DFT results

Within PBEsol, a (100)-oriented surface of Ba₂GaAsP (Pmmn, no. 59) (4.3 Å thick layer) is found to have a surface formation energy of 0.6 J/m^2.
A (100)-oriented surface of ZrAu₂ (I4/mmm, no. 139) (7.1 Å thick layer) was studied in BEEF-vdW (remark: doubtful: it includes the strain energy of another functional's geometry), where its surface formation energy equals 1.7 J/m^2.
Within rVV10, an atomically thin sheet of Hf₂ZrS₃Se₃ (P31m, no. 157) (3-layer stack) is found to have a m_h* (harmonic average over directions) of 0.221 m_0.
A (010)-oriented surface of PdNiTe (Pnma, no. 62) (5.6 Å thick layer) was studied in TM, where its vacuum work function equals 4.6 eV.
MgHg₂Zn₂Se₅ (I-4m2, no. 119) was studied in PBEsol, where its elastic constant C13 equals 47.96 GPa, its elastic constant C33 equals 70.45 GPa, its elastic constant C44 equals 24.69 GPa, its Poisson's ratio ν_H in the Hill approximation equals 0.351, its polycrystalline longitudinal sound velocity equals 3.593 km s⁻¹ and its polycrystalline transverse sound velocity equals 1.723 km s⁻¹.
Within optB88-vdW, Sb substituting for W (next to 6 S) in W3VS7Te (P1) (1 in 6) is found to have a density of states N(E) averaged over approximately E_F ± 0.4 eV of 0.267 states/eV per atom.
The (001) surface of CmAs (Fm-3m) (14.5 Å film) was studied in LDA, where its density of states N(E) averaged over approximately E_F ± 0.2 eV equals 0.198 states/eV per atom, its spin polarization near the Fermi level equals 11.18 % and its maximum local spin moment equals 6.642 μB.
Within r2SCAN, As substituting for Se (next to 1 Mn, 1 Nb and 2 V) in NbVMnSe4 (P1) (1 in 16) (remark: doubtful: the cells may differ in a second way, such as a distortion that only some of them made, so their differences needn't come from the stated change) is found to have a density of states N(E) averaged over approximately E_F ± 0.4 eV of 0.247 states/eV per atom.
Within HSE06, Mn at the Cu position (site 1 of 2) in FrRbCu₂Te₂ (Cm, no. 8) (1 of 12 replaced) is found to have a computed widest band gap in the vicinity of the Fermi level of 0.613 eV, a computed E_LUMO − E_HOMO of 0.405 eV, a total magnetization of the cell of 4 μB and a maximum local spin moment of 4.031 μB.
Within LDA, a (100)-oriented surface of Hf₂TiGe₂ (P4/mbm, no. 127) (10.3 Å thick layer) (remark: doubtful: it includes the strain energy of another functional's geometry) is found to have a surface formation energy of 2.7 J/m^2.
Within HSE06+D3(BJ), an atomically thin sheet of Mo₂VSe₅Te (Cm, no. 8) (1 monolayer) is found to have a computed E_gap of 0.7 eV.
A (010)-oriented surface of cobaltite (CoAsS) (16.5 Å thick layer) was studied in HSE06, where its surface formation energy equals 1.4 J/m^2.
Within HSE06, the (10-10) surface of Ti3In3Al2 (P-62m) (12.8 Å film) is found to have a vacuum work function of 3.9 eV.
The (001) surface of CrB-type YSi (Cmcm) (22.8 Å film) was studied in r2SCAN, where its vacuum work function equals 3.1 eV.
Within r²SCAN+SOC, a (11-20)-oriented surface of CaYPt₄Sn₂ (P-6m2, no. 187) (9.0 Å thick layer) is found to have a vacuum work function of 4.0 eV.
Y₆Li₂Cu₁₀Sn₃Ge₉ (P1, no. 1) (near configuration) was studied in vdW-DF2 (remark: doubtful: it includes the strain energy of another functional's geometry), where its pair interaction energy E_int (negative values indicate attraction) equals -0.030 eV.
Within r2SCAN, Cl substituting for Se in YScSe2 (R-3m) (1 in 14) is found to have a density of states N(E) averaged over approximately E_F ± 0.4 eV of 0.555 states/eV per atom.
A (001)-oriented surface of SnF₃ (Fm-3m, no. 225) (4.3 Å thick layer) was studied in HSE06+BSE, where its ground-state direct-exciton binding energy equals 2.431 eV and its excitation energy of the lowest-lying bright excitonic state equals 2.454 eV.
Within PBEsol, P at the O position (site 2 of 3) in ScAu₃O₆ (P-1, no. 2) (with 8.33% phosphorus) (remark: doubtful) is found to have a computed widest band gap in the vicinity of the Fermi level of 0.651 eV.
Within LDA, the (100) surface of U2Pt2In (P42/mnm) (11.1 Å film) is found to have a density of states N(E) averaged over approximately E_F ± 0.2 eV of 2.573 states/eV per atom, a spin polarization near the Fermi level of 52.89 % and a maximum local spin moment of 2.117 μB.
Within PBEsol, Mg₂Ag₄SnGeSe₈ (C2, no. 5) is found to have a mean atomic volume of 26 Å³/atom.
Within r2SCAN, Ta at the Sc position in ScZrGa₄ (Imm2, no. 44) (with 12.5% tantalum) is found to have a density of states N(E) averaged over approximately E_F ± 0.4 eV of 0.339 states/eV per atom.
Y₄Pt₆ZnPdCd₄ (Cm, no. 8) was studied in PET-MAD-S 1.6 (machine-learned potential), where its polycrystalline transverse sound velocity equals 1.758 km s⁻¹ and its θ_D from elastic constants equals 216.7 K.
Sc₂Cu₃ (I4/mmm, no. 139) was studied in r2SCAN, where its bulk modulus B_0 equals 104 GPa.
Neutral interstitial Cd in ordered CdSe₀.₇₅Te₀.₂₅ (P3m1, no. 156) (relative to the pure elements, supercell of 48 atoms) was studied in HSE06 (remark: doubtful: it includes the strain energy of another functional's geometry), where its defect formation enthalpy ΔH_f equals 1.9 eV.
A neutral In-site vacancy (site 3 of 4) in In₆N₅As (Cm, no. 8) (relative to the pure elements, supercell of 36 atoms) was studied in LDA (remark: doubtful: it includes the strain energy of another functional's geometry), where its defect formation enthalpy ΔH_f equals 2.5 eV.
Within SG4, an atomically thin sheet of Bi₅SbS₄Te₅ (Cm, no. 8) (2-layer stack) is found to have an electron affinity χ of 4.6 eV.
Within PBEsol, Fe₄Al₃Si (P4/mmm, no. 123) is found to have a cell parameter a of 2.805 Å and a length of lattice vector c of 11.32 Å.
An atomically thin sheet of SbS₂ (C2/m, no. 12) (2-layer stack) was studied in GW (G0W0@r²SCAN), where its computed E_gap equals 2.3 eV.
Co substituting for Zn in ZnTe (F-43m) (1 in 27) was studied in r²SCAN+rVV10, where its computed widest band gap in the vicinity of the Fermi level equals 0.998 eV and its computed E_LUMO − E_HOMO equals 0.998 eV. Measurements on undoped ZnTe (sphalerite, F-43m) find a band gap of 2.25 eV (at Γ).
Ag6Zn6Sn (C2/m) was studied in r2SCAN, where its lattice parameter b equals 8.865 Å and its length of lattice vector c equals 5.154 Å.
A (001)-oriented surface of MgMnF₄ (C2/c, no. 15) (7.3 Å thick layer) was studied in vdW-DF2, where its magnetization M equals 0.8 μB/atom.